Nb5Pd (space group No. 123) by r²SCAN => refractive index n (λ = 193 nm) 0.895, imaginary refractive index (193 nm) 2.890
TaNbZn4Tl2 (space group No. 123), m/n superlattice, m = 2, n = 2 by r²SCAN => refractive index n (λ = 193 nm) 1.448, imaginary refractive index (193 nm) 3.169
Al2Ga2N2PAs (space group Amm2), 1 + 1 superlattice by PBEsol (remark: doubtful) => refractive index n (λ = 193 nm) 2.094
HfRhPdAg (space group No. 47) by PBEsol (remark: doubtful: two programs disagree under PBEsol) => refractive index n (λ = 193 nm) 1.229
YSe2 (space group Immm) by WC => refractive index n (λ = 193 nm) 1.710, imaginary refractive index (193 nm) 2.216
InGaAsSb (space group No. 17) by HLE16 (remark: doubtful) => refractive index n (λ = 193 nm) 1.022